Crystal & Case & Theory & Remark & Result \\
\hline
amorphous HfO$_{2}$ with 6.7×10¹⁴ OH/cm² & tetrakis(ethylmethylamido)hafnium adsorbed on a full inhibitor layer of ethanol (bound by EtOH + OH* → C2H5O* + H2O; 5.9 per nm²), less one molecule per cell,, at a gas pressure of 10 Pa, in a 1.19 nm² simulation cell & transition-state theory on ωB97M-V//r²SCAN+rVV10 & not checked against measurements; crowded by its periodic images; one patch of a glass that a learned potential made; with estimated vibrations & log10 θ$_{mol}$,eq (fractional, non-reactive) at 250 °C -6.5 \\
clean TiN(100) & reaction [I]* + Ru(EtCp)2 → EtCp* + [I]Ru(EtCp) (Ru(EtCp)2 = bis(ethylcyclopentadienyl)ruthenium) at a full inhibitor layer of iodoethane (bound by EtI → C2H5* + I*; 1.7 per nm²), at a gas pressure of 10 Pa, in a 1.78 nm² simulation cell & transition-state theory on rev-vdW-DF2//r²SCAN+rVV10 & not checked against measurements; no saddle was found; the products lie above the transition state; with estimated vibrations & log10 of the reactive sticking probability at 250 °C -20.3 \\